Computed values

According to r2SCAN+rVV10, benzotriazole adsorbed on OH-terminated amorphous SiO₂ (4.1 OH nm⁻²) (1.45 nm² periodic slab model) (remark: one patch of a glass that a learned potential made; the slab has a lower form) has a shortest distance from the molecule's N to the surface's H of 1.70 Å and a net Bader charge of the adsorbed molecule of 0.10 e.
According to r2SCAN+rVV10, tetrakis(dimethylamido)titanium adsorbed on a full inhibitor layer of (dimethylamino)trimethylsilane (bound by SiMe3(NMe2) + H* → SiC3H9* + C2H7N; 3.4 per nm²), less one molecule per cell, on amorphous TiO2 with 4.1 OH per nm² (1.46 nm² cell) (remark: one patch of a glass that a learned potential made) has a shortest distance from the molecule's N to the surface's H of 1.70 Å, a height of the precursor's Ti above the undisturbed layer's top heavy atom of 0.5 Å and a net Bader charge of the adsorbed molecule of 0.08 e.